With r²SCAN, we obtain for MnRh2Sb (I4/mmm) a formation energy of -0.50 eV/atom.